the transition state of the gas-phase protolysis GeCl2(NH2)2 + NH3 → GeCl(NH2)3 + HCl, singlet path by ωB97X-D3(BJ) => interatomic distance R(Ge-Cl) of the cleaving bond 3.38 angstrom, Mayer bond order of the breaking Ge–Cl bond 0.12, interatomic distance R(H-N) of the cleaving bond 1.41 angstrom, Mayer bond order of the breaking H–N bond 0.30, length of the developing germanium–nitrogen bond 1.87 angstrom, Mayer bond order of the developing germanium–nitrogen bond 0.94
saddle point for the gas-phase WOCl4 + GeH4 → WH(O)Cl3 + GeH3Cl ligand-exchange reaction, reaction path with spin multiplicity 1 by ωB97X-D3(BJ) => length of the developing germanium–chlorine bond 2.55 angstrom, Mayer bond order of the developing germanium–chlorine bond 0.44
the product complex of the gas-phase ligand exchange GeCl3CH3 + Al(CH3)3 → GeCl2(CH3)2 + Al(CH3)2Cl, singlet by ωB97X-D3(BJ) => length of the Ge–Cl bond that is cleaved in the reaction 3.53 angstrom, Mayer bond order of the Ge–Cl bond broken in the reaction 0.06, length of the Al–C bond that is cleaved in the reaction 3.95 angstrom, Mayer bond order of the Al–C bond broken in the reaction 0.00, distance between the Ge and C atoms that become bonded in the reaction 1.92 angstrom, Ge-C Mayer bond order (bond formed by the reaction) 1.11
activated complex of the insertion GeCl4(g) + GeH2(g) → GeH2ClGeCl3(g), reaction path with spin multiplicity 1 by ωB97X-D3(BJ) => interatomic distance R(Ge-Cl) of the cleaving bond 2.19 angstrom, Mayer bond order of the breaking Ge–Cl bond 0.86, forming-bond distance r(Ge–Ge) 2.88 angstrom, Ge-Ge Mayer bond order (forming bond) 0.37, length of the developing germanium–chlorine bond 2.58 angstrom, Mayer bond order of the developing germanium–chlorine bond 0.36